When TlYIn2Br6 (R3) is calculated with r2SCAN+rVV10, the mean atomic volume is 35.0 Å^3/atom.
We ran r2SCAN+rVV10 on Bi4PdRh3Sr2 (P-4m2) and found that its mean atomic volume is 24.1 Å^3/atom.
We ran r2SCAN on Ba2MgSr2 (I4/mmm) and found that its mean atomic volume is 53.5 Å^3/atom.
When AgAs3S5 (C2/m) is calculated with r2SCAN, the mean atomic volume is 21.2 Å^3/atom.
We ran r2SCAN on C7Mo2Sc5 (Cmmm) and found that its mean atomic volume is 12.6 Å^3/atom.
We ran r2SCAN on Ti9Se2 (Pbam) and found that its mean atomic volume is 16.7 Å^3/atom.
We ran r2SCAN on Ti2V4C3P3 (C2/c) and found that its mean atomic volume is 11.5 Å^3/atom.
We ran r2SCAN on Ir7Mg4Sb6 (Im-3m) and found that its mean atomic volume is 18.2 Å^3/atom.